TaSiC2 (space group No. 186); DFT-PBEsol (remark: doubtful: it includes the strain energy of another functional's geometry); heat of formation: 0.08 eV/atom
HfRhSn (space group No. 189); DFT-PBE (remark: doubtful: it includes the strain energy of another functional's geometry); heat of formation: -0.38 eV/atom
Ca2ZnGe (space group Fmmm); DFT-PBE; heat of formation: -0.44 eV/atom
La3Mo2N3O4 (space group No. 119); DFT (r2SCAN); heat of formation: -2.24 eV/atom
HgSiNAs (space group No. 156); DFT-PBE; heat of formation: 0.22 eV/atom
Pb3CdSe4 (space group No. 166); DFT-PBE; heat of formation: -0.54 eV/atom
ordered Zr0.25Ti0.75O2 (space group No. 3); DFT-PBE (remark: doubtful); heat of formation: -3.10 eV/atom
InGaSe2Te (space group R3m); vdW-DF-C09 (remark: doubtful: it includes the strain energy of another functional's geometry); heat of formation: -0.40 eV/atom
BaZrTe3 (space group P63/mmc); DFT-PBE; heat of formation: -1.18 eV/atom
Pb2GeSiO8 (space group No. 12); DFT (LDA); heat of formation: -1.76 eV/atom
ordered Si2.5Ge0.5P4 (space group No. 6); PET-OMat-S (machine-learned potential); heat of formation: 0.06 eV/atom
Pt2WGa (space group Fm-3m); SevenNet-0 (machine-learned potential); heat of formation: -0.23 eV/atom
ScGaN2 (space group R-3m); DFT-PBE; heat of formation: -0.92 eV/atom
ordered Hf0.75Zr0.25O2 (space group No. 1); optB88-vdW (remark: doubtful: it includes the strain energy of another functional's geometry); heat of formation: -3.84 eV/atom
Sn3PtSe8 (space group No. 164); PBE+rVV10L (remark: doubtful: it includes the strain energy of another functional's geometry); heat of formation: -0.36 eV/atom
Ag5NiSn2 (space group Pm); DFT-PBEsol; heat of formation: -0.01 eV/atom
molybdenum mononitride (space group No. 194); DFT-PBEsol; heat of formation: -0.60 eV/atom; vs expt.: MoN (phase not stated): formation enthalpy -17 kcal/mol
Nb2CAl (space group No. 166); LAK (remark: doubtful: it includes the strain energy of another functional's geometry); heat of formation: -0.50 eV/atom
AlGaS3 (space group C2/m); DFT (r2SCAN) (remark: doubtful: it includes the strain energy of another functional's geometry); heat of formation: -0.93 eV/atom
K5NaSe3 (space group No. 189); DFT (r2SCAN); heat of formation: -1.12 eV/atom
HfWO5 (space group Pmn21); r²SCAN+rVV10 (remark: doubtful: it includes the strain energy of another functional's geometry); heat of formation: -2.89 eV/atom
TiCrC (space group No. 156); DFT-PBE; heat of formation: -0.39 eV/atom
RuCu2Al6 (space group No. 65); DFT-PBE (remark: doubtful: it includes the strain energy of another functional's geometry); heat of formation: -0.23 eV/atom
InBi2FeO6 (space group No. 146); DFT-PBE; heat of formation: -1.16 eV/atom
Zn2CdTe3 (space group No. 36); rSCAN (remark: doubtful: it includes the strain energy of another functional's geometry); heat of formation: -0.56 eV/atom
RuMo2Si6 (space group No. 164); DFT (r2SCAN); heat of formation: -0.10 eV/atom
Fe6GaSb (space group No. 187), FM; DFT-PBE; heat of formation: 0.01 eV/atom
ScGaAl2O6 (space group No. 146); DFT-PBEsol; heat of formation: -2.94 eV/atom
In2GaTe3 (space group P-3m1); revPBE; heat of formation: -0.27 eV/atom
Ti2PtSe2Te4 (space group No. 156); DFT-PBEsol (remark: doubtful: it includes the strain energy of another functional's geometry); heat of formation: -0.68 eV/atom
Ge3PbC4 (space group No. 156); PBE+D3(BJ); heat of formation: 1.15 eV/atom
InGaPAs (space group No. 25); DFT-PBEsol; heat of formation: -0.26 eV/atom